Simulation summary

Crystal, Space group, System, Method, Remark, Formation energy [eV]
In1 Sb5 Te9, "P1, #1", "neutral antimony-on-tellurium antisite defect (site 5 of 9), 30-atom supercell, elemental reference states", r2SCAN+D3(BJ), -, 0.98
Au1 Cu7 Sn8, "P-3m1, #164", "neutral vacant tin site (site 2 of 4), 48-atom supercell, elemental reference states", MACE-MPA-0 (machine-learned potential), -, 1.43
C4 Fe1 Hg1 N4 S4, "I-4, #82", "neutral carbon-on-nitrogen antisite defect, 28-atom supercell, elemental reference states", HSE, doubtful: it includes the strain energy of another functional's geometry, 2.91
Mg4Sn3Ge3O16, P3m1, "neutral Mg vacancy (site 1 of 4), 26-atom cell, from the pure elements", SevenNet-l3i5+D3(BJ) (machine-learned potential), -, 8.83
Al1 As4 In3, "P3m1, #156", "neutral indium-on-aluminum antisite defect, 32-atom supercell, elemental reference states", DFT-LDA, doubtful: it includes the strain energy of another functional's geometry, 0.30
Na4 Ni1 O6 Te1, "P-1, #2", "neutral vacant oxygen site (site 3 of 6), 48-atom supercell, elemental reference states", GGA-PBEsol, -, 3.08
Ge2 S1 Sb4 Te7, "Cm, #8", "neutral hydrogen interstitial defect, 42-atom supercell, elemental reference states", DFT-LDA, doubtful: it includes the strain energy of another functional's geometry, 0.09
Ga2 Mn1 Rh3, "P-3m1, #164", "neutral manganese-on-rhodium antisite defect (next to 6 Ga and 2 Mn), 36-atom supercell, elemental reference states", SevenNet-l3i5 (machine-learned potential), -, 0.75
Cl2 I1 Na1, "R-3m, #166", "neutral vacant chlorine site, 28-atom supercell, elemental reference states", r²SCAN, -, 1.63
Li2ThTl2S4, C2/m, "neutral Th vacancy, 36-atom cell, from the pure elements", r²SCAN, -, 8.83
Rh1 Ru15, "Amm2, #38", "neutral vacant ruthenium site (site 1 of 11), 48-atom host supercell, Ru-rich regime", HSE, doubtful: it includes the strain energy of another functional's geometry, 2.94
Pd2 Sc1 Y1, "Fm-3m, #225", "neutral vacant scandium site, 32-atom supercell, elemental reference states", HSE, doubtful: it includes the strain energy of another functional's geometry, 1.64
Ge5Si2, Cm, "neutral Si vacancy (site 1 of 4), 42-atom cell, Ge-rich", GGA-PBEsol, doubtful, 2.62
In3 N8 Sc2 Y3, "Cm, #8", "neutral vacant nitrogen site (site 8 of 8), 32-atom supercell, elemental reference states", r2SCAN+D3(BJ), -, 2.99
As1 Br6 Cd1 Tl1, "P312, #149", "neutral bromine self-interstitial, 27-atom supercell, elemental reference states", MS-B86bl, doubtful: it includes the strain energy of another functional's geometry, 1.62
Al1 Ge2 O7 Y1, "C2, #5", "neutral germanium self-interstitial, 33-atom supercell, elemental reference states", MACE-MPA-0 (machine-learned potential), -, 3.83